Calculated properties

| Formula | Space group | Case | expt. | Functional | Remark | Result |
|---|---|---|---|---|---|---|
| Al₅P₂As₃ | Imm2, no. 44 | - | - | PET-OMAD-S+D3(BJ) (machine-learned potential) | - | volume 21.3 Å^3/atom |
| Sn₂CuNiPd₄ | Pmmm, no. 47 | - | - | r²SCAN | - | mean density of states in a window of roughly ±0.4 eV centred on EF 0.384 states/eV per atom |
| beta-OsP₄ | - | - | band gap = 0.6 eV (h, triclinic, powder, 450 to 500 K, thermal gap, twice the resistivity activation energy, resistivity vs temperature) | r²SCAN | - | calculated band-gap energy 1.49 eV |
| MnHf₂B₂ | P4/mbm, no. 127 | Mo at the Mn position, 1 in 6 | - | PBEsol | - | mean density of states in a window of roughly ±0.4 eV centred on EF 0.442 states/eV per atom |
| Sr2Au3CuGa4 | C222 | neutral Cu interstitial, 30-atom cell, from the pure elements | - | r²SCAN | - | E_form 0.99 eV |
| (100) AlPt₂CaGe surface | P4/nmm, no. 129 | 4.1 Å film | - | rMS-RPBEl | doubtful | mean density of states in a window of roughly ±0.2 eV centred on EF 0.387 states/eV per atom |
| (100) In₄Cu₂Au surface | C2/m, no. 12 | 10.7 Å film | - | HISS | doubtful: it includes the strain energy of another functional's geometry | E_surf 0.92 J/m² |
| (11-20) AlCuSe₂ surface | R3m, no. 160 | 9.9 Å film | - | HSEsol | doubtful: this k-mesh is coarse for a metal | electron affinity 4.43 eV |
| (100) Cu₂Ag₂Co₃ surface | I4mm, no. 107 | 5.3 Å film | - | BLYP | - | mean density of states in a window of roughly ±0.2 eV centred on EF 0.904 states/eV per atom; spin polarization around the Fermi energy -65.16 %; largest local magnetic moment (spin contribution) 1.881 μ_B |
| (001) ZrScGe surface | P4/nmm, no. 129 | 7.5 Å film | - | GAM | - | work function φ 3.06 eV |
| (010) CuCo₃Nb₂ surface | Ama2, no. 40 | 12.3 Å film | - | HSE12s | - | work function φ 4.12 eV |
| (11-20) BiTi₄N₂S surface | P-6m2, no. 187 | 6.4 Å film | - | PET-OMAD-S (machine-learned potential) | - | E_surf 1.52 J/m² |
| Ga2Se5 | C2/m | sheet, 2 layers | - | LDA | - | electron affinity 4.22 eV |
| MnSc₃N | R-3c, no. 167 | - | - | PBEsol | - | volume 16.4 Å^3/atom |
| (001) Ga₂Zn₃Ag₂ surface | C2/m, no. 12 | 6.5 Å film | - | PET-OMAD-S (machine-learned potential) | - | E_surf 0.80 J/m² |
| (110) monoclinic V₆C₅ surface | C2/m, no. 12 | 4.2 Å film | - | r²SCAN | - | mean density of states in a window of roughly ±0.2 eV centred on EF 0.736 states/eV per atom |
| Ga₂ZrHf | I4₁md, no. 109 | - | - | PBEsol | - | wavenumber of the lowest-lying optical phonon at the Brillouin zone centre (negative if imaginary) 62.01 cm^-1 |
| Ta3Pt4 | I4/mmm | (110) surface, 9.5 Å film | - | PBEsol | - | mean density of states in a window of roughly ±0.2 eV centred on EF 0.610 states/eV per atom |
| V₂MgO₆ | C2/m, no. 12 | Zn at the vanadium position, 1 in 6 | - | PBEsol | doubtful: the run may have ended in a false, metastable or unconverged electronic or spin state | total magnetic moment per cell 3 μ_B; largest local magnetic moment (spin contribution) 1.206 μ_B |
| (010) IrZnLa₂O₆ surface | P2₁/c, no. 14 | 8.6 Å film | - | HSE06 | doubtful: two programs disagree under PBEsol | net magnetic moment μ 0.10 μB per atom |
| (11-20) ZnMn₂C surface | R3m, no. 160 | 5.6 Å film | - | PBEsol+DMFT | - | largest long-lived d-shell local moment in the paramagnetic state 2.916 μ_B; largest instantaneous d-electron local moment 3.193 μ_B |
| TlOCl | Pmmn | sheet, 2 layers | - | HSEsol | - | electron affinity 6.33 eV |
| Zr2TiGa2 | P4/mbm | - | - | PET-OMat-S (machine-learned potential) | without LO-TO splitting | ω_max(Γ) 262 cm^-1 |
| ilmenite SnCdO₃ | R-3, no. 148 | Ca at the Sn position, 1 in 8 | undoped SnCdO3 (ilmenite, R-3): band gap = 3.07 eV | HSE06 | - | calculated width of the largest electronic gap close to EF 2.005 eV; calculated ε(lowest unoccupied) − ε(highest occupied) 0.379 eV; total magnetic moment per cell 2 μ_B; largest local magnetic moment (spin contribution) 0.274 μ_B |
| fluorite-type Sn₂Pt | Fm-3m, no. 225 | Pb at the Pt position, 1 in 8 | - | PBEsol | doubtful | substitution energy 3.18 eV |
| CdAl₅Fe | Ama2, no. 40 | - | - | PBEsol+DMFT | - | largest long-lived d-shell local moment in the paramagnetic state 0.138 μ_B; largest instantaneous d-electron local moment 1.651 μ_B; m*/m_band 1.143 |
| (101) Cu₅Au₄Ni surface | P4/mmm, no. 123 | 11.0 Å film | - | r²SCAN | - | mean nearest-neighbor separation 2.544 Å; separation of the film's two opposite outermost atomic planes 10.72 Å; minimum atomic pair distance r_min 2.406 Å |
| GaPtRh₂Sc₄ | R-3m, no. 166 | Sn at the Ga position, 1 in 4 | - | r²SCAN | - | substitution energy 0.37 eV |
| Cu₂TiGe | P4/mmm, no. 123 | - | - | HISS | - | bulk modulus B 134 GPa |
| Ca2AgGa3Al4 | C222 | Hg substituting for Ga (4-fold site), 1 in 9 | - | LDA | - | mean density of states in a window of roughly ±0.4 eV centred on EF 0.306 states/eV per atom |
| MoWS₃Te | Cm, no. 8 | - | - | r²SCAN | - | calculated band-gap energy 0.81 eV |
| GaPd₆Ca₂ | C2/m, no. 12 | Zn at the Pd position (11-fold site), 1 in 24 | - | HSE06 | - | mean density of states in a window of roughly ±0.4 eV centred on EF 0.259 states/eV per atom |